{"compound": "TaWNb2P4", "space_group": "No. 42", "method": "r²SCAN", "λ": 0.205, "average distance an electron travels between collisions at 300 K [nm]": 11.71}
{"compound": "Ir3Al5", "space_group": "No. 10", "method": "r²SCAN", "λ": 0.317, "average distance an electron travels between collisions at 300 K [nm]": 9.090}
{"compound": "TaIr", "space_group": "No. 62", "method": "r²SCAN", "λ": 0.413, "average distance an electron travels between collisions at 300 K [nm]": 4.790}
{"compound": "Nb3MoCN2", "space_group": "Imm2", "method": "r²SCAN", "λ": 0.910, "average distance an electron travels between collisions at 300 K [nm]": 2.951}
{"compound": "CaCdAl4", "space_group": "F-43m", "method": "PBEsol", "remark": "doubtful: two programs disagree under PBEsol", "λ": 0.750}
{"compound": "RuRh2", "space_group": "Immm", "method": "r²SCAN", "λ": 0.420, "average distance an electron travels between collisions at 300 K [nm]": 7.957}
{"compound": "L21 YAg2In", "method": "r²SCAN", "λ": 0.395, "average distance an electron travels between collisions at 300 K [nm]": 8.174}
{"compound": "PdCu3", "space_group": "No. 63", "system": "on the lattice of PdZn3", "method": "r²SCAN", "λ": 0.183, "average distance an electron travels between collisions at 300 K [nm]": 20.77}
{"compound": "Ru2NiAl3", "space_group": "No. 65", "method": "r²SCAN", "λ": 0.116, "average distance an electron travels between collisions at 300 K [nm]": 31.45}
{"compound": "HfRe", "space_group": "No. 221", "method": "r²SCAN", "λ": 0.324, "average distance an electron travels between collisions at 300 K [nm]": 13.24}
{"compound": "Sc2IrAg", "space_group": "Fm-3m", "system": "on the lattice of Sc2IrCu", "method": "r²SCAN", "λ": 0.194, "average distance an electron travels between collisions at 300 K [nm]": 14.73}
{"compound": "IrNi", "space_group": "Pmmn", "method": "r²SCAN", "λ": 0.288, "average distance an electron travels between collisions at 300 K [nm]": 6.444}
{"compound": "TiVMoPt", "space_group": "No. 216", "method": "r²SCAN", "λ": 0.587, "average distance an electron travels between collisions at 300 K [nm]": 2.244}
{"compound": "TiNbGe", "space_group": "No. 59", "system": "on the lattice of TiMoGe", "method": "PBEsol", "λ": 0.478, "average distance an electron travels between collisions at 300 K [nm]": 3.987}
{"compound": "Ta2NbAl9", "space_group": "No. 69", "method": "r²SCAN", "remark": "doubtful", "λ": 0.107, "average distance an electron travels between collisions at 300 K [nm]": 37.24}
{"compound": "Nb6IrAl", "space_group": "No. 200", "method": "r²SCAN", "λ": 0.645, "average distance an electron travels between collisions at 300 K [nm]": 2.564}
{"compound": "AuCuSi", "space_group": "No. 216", "method": "r²SCAN", "λ": 0.478, "average distance an electron travels between collisions at 300 K [nm]": 10.19}
{"compound": "TaNbMo", "space_group": "No. 74", "system": "on the lattice of ZrNbMo", "method": "r²SCAN", "λ": 0.335, "average distance an electron travels between collisions at 300 K [nm]": 9.075}
{"compound": "Ni2Cu3", "space_group": "No. 12", "method": "r²SCAN", "λ": 0.070, "average distance an electron travels between collisions at 300 K [nm]": 31.55}
{"compound": "TiNbMo2", "space_group": "No. 6", "method": "r²SCAN", "λ": 0.675, "average distance an electron travels between collisions at 300 K [nm]": 4.293}
{"compound": "Ta", "space_group": "Im-3m", "method": "PBEsol", "λ": 0.949, "average distance an electron travels between collisions at 300 K [nm]": 3.649, "measured": "electron–phonon coupling constant 0.68 (tunnelling)"}
{"compound": "MoGeSi", "space_group": "No. 12", "method": "r²SCAN", "λ": 0.091, "average distance an electron travels between collisions at 300 K [nm]": 32.66}
{"compound": "NbRhCu4", "space_group": "No. 216", "method": "r²SCAN", "λ": 0.126, "average distance an electron travels between collisions at 300 K [nm]": 16.59}
{"compound": "Hf2AlSi2", "space_group": "Immm", "method": "r²SCAN", "λ": 0.408, "average distance an electron travels between collisions at 300 K [nm]": 7.355}